First-principles data

Pd1 Y5 Zn4 (P4/mmm, no. 123) by DFT-r2SCAN → reflectance (450 nm) 45 %, reflectance (550 nm) 46 %, reflectance (633 nm) 49 %, reflectance (650 nm) 50 %
B2 La3 N3 Rh2 (I4/mmm, no. 139) by DFT-r2SCAN → reflectance (450 nm) 37 %, reflectance (550 nm) 40 %, reflectance (633 nm) 36 %, reflectance (650 nm) 35 %
Y4RhAl12 (Im-3m) by DFT-r2SCAN → reflectance (450 nm) 57 %, reflectance (550 nm) 57 %, reflectance (633 nm) 54 %, reflectance (650 nm) 54 %
Ba1 Ir2 Zn5 (Immm, no. 71) by DFT-r2SCAN → reflectance (450 nm) 54 %, reflectance (550 nm) 59 %, reflectance (633 nm) 55 %, reflectance (650 nm) 55 %
VFeNi2 (P4/mmm) by DFT-r2SCAN → reflectance (450 nm) 63 %, reflectance (550 nm) 67 %, reflectance (633 nm) 65 %, reflectance (650 nm) 66 %
Hf3ZrNi2 (Cmcm) by DFT-r2SCAN → reflectance (450 nm) 53 %, reflectance (550 nm) 60 %, reflectance (633 nm) 62 %, reflectance (650 nm) 63 %
Ga3 Mg4 Pd2 (C2/m, no. 12) by DFT-r2SCAN → reflectance (450 nm) 59 %, reflectance (550 nm) 65 %, reflectance (633 nm) 70 %, reflectance (650 nm) 70 %
C3 S1 Se3 Y8 (R-3m, no. 166) by DFT-r2SCAN → reflectance (450 nm) 30 %, reflectance (550 nm) 31 %, reflectance (633 nm) 33 %, reflectance (650 nm) 32 %